Calculations on V_O with 2 added F near the a-HfO2/a-SiO2 interface (within non-crystalline HfO2, 2.7 Å from interface no. 1) with TASK (remark: one site in one model; a metastable level in HSE06; involves a charge at which the stack's own anions bond to each other; the same calculation in HSE06 missed its lab check) yield a (+2/+1) charge transition level above the a-HfO2 VBM of 1.66 eV.